DFT results

crystal & system & theory & remark & result \\
\hline
Si(100)-(2×1), with one Cl on each dimer atom & etch step Cl2(g) → Cl (on the site's neighbour Si) + Cl (on the site's own Si), with the surface's Si-Si parted (the first reaction of Cl2 near the Si-O back bond of (*O)(*Si)(*SiCl)SiCl; O inserted in one of its back bonds), 1.18 nm² cell & HSE06-D3(BJ)//r2SCAN+rVV10 with a ωB97M-V cluster correction & r2SCAN+rVV10 missed its lab check on barriers; another bond may react more easily & E$_{act}$ (adsorbed reactants → TS) 1.01 eV; E$_{TS}$ (relative to separated reactants) 0.83 eV; activation energy of the reverse reaction 3.30 eV; overall E$_{a}$ (max. rise from any state to a later state) 1.01 eV \\
bare W(110) & reaction MoCl5 → MoCl4* + Cl* at a full inhibitor layer of methanethiol (bound by MeSH → CH3S* + ½ H2; 8.1 per nm²), less one molecule per cell,, 1.48 nm² cell & r2SCAN+rVV10 & not checked against measurements; the adsorbed precursor is ionized, so this holds only at about one per cell; the reference layer relaxed to a lower form & surface reaction barrier starting from the adsorbed state 1.18 eV \\
otherwise hydrogen-covered (000-1) face of 4H-SiC with bilayer steps & reaction SiH3* → SiH2* + H* (decomposition of an adsorbed fragment; the group's H moves to a surface Si atom that is two bonds from its site) at two neighbouring atoms of a step's edge (Si-SiH3 and bare Si), 2.62 nm² simulation cell & ωB97M-V//r2SCAN+rVV10 with a CCSD(T) cluster correction & r2SCAN+rVV10 missed its lab check on barriers & barrier height 0.70 eV; reverse reaction barrier 0.82 eV \\
hydrogen-terminated Si(001)-2×1 surface & reaction SnCl4(g) + H* → SnCl3* + HCl(g) (exchange with a surface group; the two bonds swap partners) at a surface Ge atom next to Si, 2.36 nm² simulation cell & rev-vdW-DF2//r2SCAN+rVV10 & not checked against measurements; a lower path may exist & barrier height referenced to the adsorbed state 1.11 eV; TS energy vs. separated reactants 0.75 eV; reverse barrier height with respect to the products in their adsorbed state 1.62 eV; overall energy barrier including desorption (largest rise from any state to a later one) 1.11 eV \\
methylated amorphous SiO2 (a model of SiOCH), with 2.8 Si-CH3 and 1.4 OH per nm² & reaction OH* + ethanedithiol → C2H5S2* + H2O (ethanedithiol = 1,2-ethanedithiol), 1.45 nm² cell & r2SCAN+rVV10 & this method missed its lab check on barriers; a lower path may exist; one patch of a glass that a learned potential made; the slab may have a lower form & surface reaction barrier starting from the adsorbed state 1.75 eV; apparent activation energy relative to the separated reactants 0.95 eV \\
porous organosilicate glass (SiCOH) with a CH3:Si ratio of 2:3 (Si$_{27}$C$_{18}$O$_{45}$H$_{54}$ model) & reaction Si-CH3 + NH3 → Si-NH2 + CH4 of one molecule with one Si-CH3 bond, for the bond with the lowest-lying transition state identified & PBE0-D3(BJ) on r2SCAN+rVV10 geometries & barely checked against measurements; the glass is a bond-switching model; probably about 0.2 eV too low, to judge by coupled cluster on molecules & barrier to reaction from the molecule's energetically most favourable state beside the bond 2.37 eV \\
amorphous Si3N4 with 4.3 NH2 and 4.3 NH per nm² & reaction N-H* + BuCHCH2 → N-(BuCHCH2·H)* (BuCHCH2 = 1-hexene), 1.16 nm² cell & rev-vdW-DF2//r2SCAN+rVV10 & r2SCAN+rVV10 missed its lab check on barriers; its edge-sharing tetrahedra may be unusually reactive; one patch of a glass that a learned potential made; the slab has a lower form & surface reaction barrier starting from the adsorbed state 1.97 eV; apparent activation energy relative to the separated reactants 1.36 eV \\
bare Rh(111) & reaction Br* + H* → HBr (ligand's removal by adsorbed hydrogen; following HBr → Br* + H*), 0.99 nm² cell & RPBE//r2SCAN+rVV10 & not checked against measurements; its electronic state is in doubt; r2SCAN+rVV10's magnetism here may be an artefact; the products lie above the transition state; the saddle covers only part of the step & barrier height 0.11 eV; overall energy barrier including desorption (largest rise from any state to a later one) 1.46 eV \\
clean C54-TiSi$_{2}$(001) surface & reaction BuSH → C4H9S* + H* (by C-H scission; BuSH = butanethiol), 1.57 nm² periodic slab model & rev-vdW-DF2//r2SCAN+rVV10 & r2SCAN+rVV10 missed its lab check on barriers; other bonds change too; the slab has a lower form & surface reaction barrier starting from the adsorbed state 1.02 eV; apparent activation energy relative to the separated reactants -0.36 eV \\
clean TiN(100) & reaction [C2H3O2]* + Ru(PhEt)(Et-chd) → [C2H3O2]Ru(PhEt)* + Et-chd (Ru(PhEt)(Et-chd) = (1-ethyl-1,4-cyclohexadiene)(ethylbenzene)ruthenium) at a full inhibitor layer of acetic acid (bound by AcOH → C2H3O2* + ½ H2; 5.6 per nm²), 1.78 nm² periodic slab model & rev-vdW-DF2//r2SCAN+rVV10 & not checked against measurements; from a constrained structure, not a true saddle; its electronic state is in doubt & surface reaction barrier starting from the adsorbed state 5.32 eV \\
a-HfO$_{2}$ slab with 6.7 surface OH per nm² & reaction C5H13O2Si* + H2 → C5H14O2Si + H* at a full inhibitor layer of trimethoxy(propyl)silane (bound by Si(nPr)(OMe)3 + H* → SiC5H13O2* + CH4O; 2.5 per nm²), 1.19 nm² periodic slab model & ωB97M-V//r2SCAN+rVV10 & r2SCAN+rVV10 missed its lab check on layers' densities and losses; a higher saddle may lie on the way; one patch of a glass that a learned potential made; the reference surface relaxed to a lower form & surface reaction barrier starting from the adsorbed state 2.11 eV; apparent activation energy relative to the separated reactants 2.05 eV \\
amorphous BN with sp² bonding & reaction B-N + NH3 → B-NH2 + H-N of one molecule with one B-N bond, for cleavage of one 1.51 Å bond chosen for its low transition- and final-state energies, with attack on B bound to 3 N and the leaving N bridging 3 B at 105° and 135° to the cleaved bond & rev-vdW-DF2 on r2SCAN+rVV10 geometries & barely checked against measurements; the glass is a bond-switching model; probably about 0.2 eV too low, to judge by coupled cluster on molecules; the highest of 2 saddles; the molecule is no longer intact at the start & barrier to reaction from the molecule's energetically most favourable state beside the bond 0.61 eV \\
unpassivated clean AlAs(110) surface & reaction In (adatom) + Al (top layer) → In (top layer) + Al (adatom) (an adatom's exchange into the top layer), 1.36 nm² simulation cell & rev-vdW-DF2//r2SCAN+rVV10 & not checked against measurements & barrier height 1.52 eV; reverse reaction barrier 0.47 eV \\
clean ruthenium (0001) surface & reaction TaCl5 → TaCl4* + Cl*, 1.01 nm² periodic slab model & optB88-vdW//r2SCAN+rVV10 & r2SCAN+rVV10 missed its lab check on barriers & surface reaction barrier starting from the adsorbed state 0.13 eV; apparent activation energy relative to the separated reactants -3.22 eV \\
clean molybdenum (110) surface & reaction Mo(NMe2)4 → Mo(NMe2)3* + NMe2* (Mo(NMe2)4 = tetrakis(dimethylamido)molybdenum), 1.12 nm² periodic slab model & RPBE//r2SCAN+rVV10 & r2SCAN+rVV10 missed its lab check on barriers; a higher saddle may lie on the way; other bonds change too; the adsorbed molecule has a nearly broken bond & surface reaction barrier starting from the adsorbed state -0.05 eV \\
HfF$_{4}$(100) slab with one more HfF$_{4}$ unit & ligand transfer F* + TiCl4 → Cl* + TiFCl3, which hands Cl to the added Hf atom (originally bonded to 6 F), in-plane supercell area: 1.52 nm2 & ωB97M-V//r2SCAN+rVV10 & r2SCAN+rVV10 missed its lab check on barriers; a higher saddle may lie on the way & E(TS) − E(adsorbed state) 0.16 eV; E$_{TS}$ relative to the separated reactants -1.00 eV; energy barrier of the back reaction from the adsorbed products 0.06 eV; overall barrier including desorption (largest rise from any state to a later one) 1.17 eV \\
bare amorphous InGaZnO4 & etch step (*F)2(*O)2(*OH)Zn → the surface without it + ZnF2(g) (ZnF2 leaving; once the site has reacted with 2 HF), 1.16 nm² cell & rev-vdW-DF2//r2SCAN+rVV10 & not checked against measurements; one patch of a glass that a learned potential made; other bonds change too; the products lie above the transition state; the saddle covers only part of the step & activation energy barrier 1.04 eV; overall barrier including desorption (largest rise from any state to a later one) 2.36 eV \\
hydroxylated α-Al2O3(0001), with 15.3 bridging OH per nm² & reaction O-H* + ZrCp(NMe2)3 → O-Zr(C5H5)(NMe2)2* + HNMe2 (first ligand exchange), 1.37 nm² cell & r2SCAN+rVV10 & this method missed its lab check on barriers & barrier height referenced to the adsorbed state 1.11 eV; TS energy vs. separated reactants 0.07 eV; reverse barrier height with respect to the products in their adsorbed state 0.39 eV \\
otherwise clean Si0.75Ge0.25(001)-2×1, strained to the lattice of Si (−1.0%) & reaction Cl* + H* → HCl(g) (recombinative desorption) at the two atoms of one dimer (Ge-Cl and Ge-H), 2.36 nm² cell & RPBE//r2SCAN+rVV10 & r2SCAN+rVV10 missed its lab check on barriers; one random arrangement of the alloy & barrier height 1.45 eV; reverse barrier height with respect to the products in their adsorbed state 0.14 eV; overall energy barrier including desorption (largest rise from any state to a later one) 1.45 eV \\
amorphous Si$_{2}$N$_{2}$O surface terminated with 1.7 NH$_{2}$, 3.4 OH and 3.4 NH groups per nm² & reaction O-H* + GeH4 → O-GeH3* + H2, 1.18 nm² periodic slab model & rev-vdW-DF2//r2SCAN+rVV10 & r2SCAN+rVV10 missed its lab check on barriers; its edge-sharing tetrahedra may be unusually reactive; one patch of a glass that a learned potential made; the slab has a lower form & surface reaction barrier starting from the adsorbed state 1.48 eV; apparent activation energy relative to the separated reactants 1.24 eV \\
a-Ta$_{2}$O$_{5}$ slab with 4.7 surface OH per nm² & reaction O-H* + HfI4 → O-HfI3* + HI, 1.27 nm² periodic slab model & rev-vdW-DF2//r2SCAN+rVV10 & r2SCAN+rVV10 missed its lab check on barriers; includes a surface proton's move; one patch of a glass that a learned potential made; the slab has a lower form & surface reaction barrier starting from the adsorbed state 0.85 eV \\
Ge(110) surface with each topmost Ge atom bonded to one H atom & etch step (*Ge)(*GeH)2GeH + H2O(g) + H2O(g) → (*Ge)(*GeH)2Ge(OH) + H2(g) + H2O(g) (H2O replacing H, with a second H2O as the proton's relay), lateral cell size: 1.36 nm² & RPBE//r2SCAN+rVV10 & r2SCAN+rVV10 missed its lab check on barriers & E$_{act}$ (adsorbed reactants → TS) 1.87 eV; E$_{TS}$ (relative to separated reactants) 1.74 eV; energy barrier for the back reaction from the adsorbed product complex 1.73 eV \\
alpha-AlF$_{3}$ (01-12) slab with one surplus AlF$_{3}$ formula unit on the surface & ligand transfer F* + TiCl4 → Cl* + TiFCl3, which hands Cl to the added Al atom (originally bonded to 5 F), in-plane supercell area: 1.92 nm2 & ωB97M-V//r2SCAN+rVV10 & r2SCAN+rVV10 missed its lab check on barriers; a higher saddle may lie on the way; a lower path may exist; the barrier may be largely the molecule's release from another site & E(TS) − E(adsorbed state) 1.72 eV; E$_{TS}$ relative to the separated reactants 0.12 eV; energy barrier of the back reaction from the adsorbed products 1.79 eV; overall barrier including desorption (largest rise from any state to a later one) 1.72 eV \\